{"formula": "cubic Ir", "sg": "Fm-3m", "case": "Pt randomly substituted for Ir, 25.0 for every 100 atomic sites of the perfect crystal", "xc": "r2SCAN on PBEsol geometries", "electronic density of states at the Fermi energy, N(E_F) [states/(eV atom)]": 1.0}
{"formula": "tetragonal Ta2Si", "sg": "I4/mcm", "case": "freestanding 1.16 nm thick membrane with (110) surface orientation, made, 11 atomic planes, both surfaces ending in Ta 0.75 Å above the adjacent Si plane as cut", "xc": "r2SCAN", "electronic density of states at the Fermi energy, N(E_F) [states/(eV atom)]": 0.701}
{"formula": "Al3Hf", "sg": "I4/mmm", "case": "free-standing 1.28 nm diameter [110] nanowire, D022 structure, 42 atoms per repeat, as Al31Hf11", "xc": "PBEsol on rescaled r2SCAN geometries", "electronic density of states at the Fermi energy, N(E_F) [states/(eV atom)]": 0.636}
{"formula": "orthorhombic TiSi2", "sg": "Fddd", "case": "freestanding 1.24 nm thick membrane with (111) surface orientation, made, a < b < c setting, 20 atomic layers, Si-terminated on both faces with the cut 0.28 Å above the next Si layer, ordered N adlayer of 4.4 atoms/nm² on the top face", "xc": "r2SCAN", "density of states at the Fermi energy per conductor atom [states/(eV atom)]": 0.408}
{"formula": "Al2Sc", "sg": "Fd-3m", "case": "free-standing 1.09 nm thick (111) film, 9 atomic layers, both faces Al-terminated and cut 1.64 Å above the next Sc layer", "xc": "RPBE on rescaled r2SCAN geometries", "electronic density of states at the Fermi energy, N(E_F) [states/(eV atom)]": 0.598}
{"formula": "cubic TaC", "sg": "Fm-3m", "case": "freestanding 0.89 nm thick membrane with (100) surface orientation, made, 4-atomic-layer-thick film", "xc": "PBEsol on rescaled r2SCAN geometries", "electronic density of states at the Fermi energy, N(E_F) [states/(eV atom)]": 0.290}
{"formula": "cubic AlNi", "sg": "Pm-3m", "case": "Cu randomly substituted for Ni, 25.0 defects per 100 lattice sites, i.e. 50% of the Ni sublattice", "xc": "PBEsol", "electronic density of states at the Fermi energy, N(E_F) [states/(eV atom)]": 0.22}
{"formula": "Co", "sg": "P63/mmc", "case": "free-standing 0.79 nm thick (0001) film, 4 atomic layers, with 9.6 F atoms/nm² adsorbed in an ordered layer on the top face", "xc": "PBEsol", "remark": "a lower magnetic state may have been missed", "density of states at the Fermi energy per conductor atom [states/(eV atom)]": 0.946}